formula & system & method & remark & result \\
\hline
amorphous Al2O3 & reaction Al-O + HCl → Al-Cl + H-O of one molecule with one Al-O bond, at one 1.77 Å bond picked for a low transition state, with the attacked Al bonded to 4 O, and the leaving O to 3 Al at angles of 91° and 138° to the bond, before the molecule comes & r²SCAN+rVV10 & a learned potential made the glass & Bader charge on the attacked Al atom 2.49 e; partial charge (Bader) on the leaving O -1.66 e \\
AlN in the amorphous state & reaction Al-N + HBr → Al-Br + H-N of one molecule with one Al-N bond, at one 1.84 Å bond picked for a low transition state and for a low product, with the attacked Al bonded to 4 N, and the leaving N to 3 Al at angles of 104° and 120° to the bond, in the product & r²SCAN+rVV10 & a learned potential made the glass; other bonds change too; the molecule falls apart with no barrier; the attacked bond doesn't fully break & Bader charge on the attacked Al atom 2.42 e; partial charge (Bader) on the leaving N -2.01 e; Bader effective charge of the Br atom originating from the molecule -0.90 e; Bader charge on the transferred H atom 0.37 e \\
amorphous Zr2Al2O7 & reaction Al-O + NH3 → Al-NH2 + H-O of one molecule with one Al-O bond, at one 1.83 Å bond picked for a low transition state, with the attacked Al bonded to 5 O, and the leaving O to 2 Al and 1 Zr at angles of 111° and 127° to the bond, in the product & r²SCAN+rVV10 & a learned potential made the glass; other bonds change too; the attacked bond doesn't fully break & Bader charge on the attacked Al atom 2.51 e; partial charge (Bader) on the leaving O -1.47 e; Bader effective charge of the N atom originating from the molecule -1.58 e; Bader charge on the transferred H atom 0.63 e \\